Compound, Space group, Functional, "Minimum direct CB1–CB2 splitting near the CBM (HSE06, up to 5 eV) [eV]"
GaAl₂N₃, Cm, DFT-HSE06, 1.65
Mg₃Sn₂O₇, Cmc2₁, DFT-HSE06, 2.19
CaGa₄O₇, C2/c, DFT-HSE06, 2.84
ordered GeTe₀.₈Se₀.₂, I4/mmm, DFT-HSE06, 0.05